DFT results

Q: What does r2SCAN+rVV10 give for tetragonal Rb2PtBr2Cl4 (I4/mmm)?
A: The m*_DOS (electrons) is 0.62 m_e, the effective conduction band density of states (300 K) is 1.2e+19 cm⁻³, the energy of the next conduction band above the lowest one is 0.97 eV, the hole effective mass is 1.9 m_e, the valence band DOS mass is 5.3 m_e and the N_v at room temperature is 3.1e+20 cm⁻³.

Q: What does hybrid DFT (HSE06) give for Y6Pt2Te3S (C2/m)?
A: The theoretical band gap E_g is 0.00 eV.

Task: estimate the DFT (r2SCAN) result for tetragonal Y5Co2Bi (I4/mcm).
Answer: average partial charge on yttrium by Bader partitioning 1.27 e, average partial charge on cobalt by Bader partitioning -2.15 e and average partial charge on bismuth by Bader partitioning -2.05 e

Q: What does DFT (r2SCAN) give for orthorhombic CsCdPdF5 (Imma)?
A: The effective electron mass in the c direction is 1.4 m_e, the electron m* (∥ b) is 2.1 m_e and the electron m* (∥ a) is 28 m_e.